Computed values

crystal  symmetry  system  method  remark  result
Ge₃Si₃C₂  R3m, No. 160  neutral Si antisite on the Ge site (next to 4 Si), 32-atom cell  GFN1-xTB (tight binding)  -  density of states within about 0.4 eV of the Fermi energy 0.184 states/eV per atom
In₄TeSe₂S  P3m1, No. 156  S-site Bi, 1 in 4  PBE+D3(BJ)  doubtful: the moment doesn't fit the electron count, so bands are partly filled on this k-mesh  cell spin magnetic moment 0.555 Bohr magnetons; largest on-site spin moment 0.049 Bohr magnetons
Cd₂HgS₃  Imm2, No. 44  Cd-site Al, under -0.75% of biaxial strain in the (001) plane, 1 in 10  GGA-PBEsol  -  energy of substitution -0.56 eV
hexagonal close-packed technetium (101̄0)  -  11.8 Å film  GGA-PBEsol  -  density of states within about 0.2 eV of the Fermi energy 0.942 states/eV per atom
Sr₂TiNbO₆  I4/m, No. 87  Sr-site Ba, 1 in 6  vdW-DF-cx  doubtful: it includes the strain energy of another functional's geometry  energy of substitution 0.08 eV
ZrPtSi₂ (010)  Pmc2₁, No. 26  6.9 Å film  r²SCAN  -  work function φ 2.99 eV
ZrTa2C3  Immm  -  GGA-PBEsol  -  cell volume per atom 11.5 A^3/atom
GeSi5N8  R-3m  -  GGA-PBEsol  -  lattice parameter a 5.526 Å; c 13.60 Å
LiInO₂ (lithium indate)  I4₁/amd, No. 141  neutral Li antisite on the In site, under +1.2% of biaxial strain in the (001) plane, 32-atom cell, from the pure elements  GGA-PBE  doubtful: it includes the strain energy of another functional's geometry  ΔE_f 2.76 eV
KNaLi6Pb2O8  P1  -  r²SCAN  -  ρ 4.992 g/cm3; average nearest-neighbor distance 2.017 Å; lattice parameter a 5.840 Å; b-axis length 5.970 Å; c 6.783 Å; mean nearest-neighbor distance d_NN(K) 2.536 Å
NbWS₂Se₂  P6̄m2, No. 187  Nb-site Sb, 1 in 4  PBE+D3(BJ)  -  density of states within about 0.4 eV of the Fermi energy 0.238 states/eV per atom
CoPdGe₂ (001)  P2₁, No. 4  4.9 Å film  GGA-PBEsol  -  average nearest-neighbor distance 2.393 Å; film thickness t from the outermost nuclear positions 2.967 Å; shortest interatomic distance d_min 2.388 Å
Ge₂SiN₄  Cc, No. 9  neutral missing Si atom, 28-atom cell  GGA-PBE  doubtful  largest on-site spin moment 0.261 Bohr magnetons
Ni₂GeSi  P2₁/m, No. 11  neutral missing Ni atom (site 1 of 2), 32-atom cell, from the pure elements  PET-OMat-S (machine-learned potential)  -  ΔE_f 1.62 eV
CoAs2  P21/c  (010) surface, 5.8 Å film  GGA-PBEsol  -  ionization potential 4.91 eV
Zn₂CdGa₂GeO₈  Cm, No. 8  -  SevenNet-0 (machine-learned potential)  -  S-wave velocity of the polycrystalline material 2.466 km/s; Debye temperature from elastic constants 365.7 K
Pt₄Se₅Te₃  P3m1, No. 156  neutral Te antisite on the Pt site (site 1 of 4), 36-atom cell, from the pure elements  PBE+D3(BJ)  -  ΔE_f 1.55 eV
MgZn₃O₄ (112̄0)  R3m, No. 160  4.8 Å film  GGA-PBEsol  -  E_vac − E_CBM 3.88 eV
InGaAl₂N₄  P1, No. 1  -  WC  doubtful: it includes the strain energy of another functional's geometry  ΔE_f -0.81 eV per atom
K₄ZnP₂ (112̄0)  R3̄m, No. 166  8.5 Å film  r²SCAN  -  E_vac − E_CBM 2.20 eV
MgZnSe₂ (101̄0)  P6₃mc, No. 186  7.2 Å film  HSE  -  E_vac − E_CBM 3.90 eV
alpha-gallia (0001)  -  6.8 Å film  HSE06@PBE  -  ionization potential 8.40 eV
HfZrCl8  P2  -  PBE+D3(BJ)  doubtful  m_e* 6.65 mₑ
LiAlO₂ (lithium metaaluminate)  P4₁2₁2, No. 92  (001)-oriented surface, 7.9 Å film  HSE06@PBE  -  calculated VBM–CBM gap 5.42 eV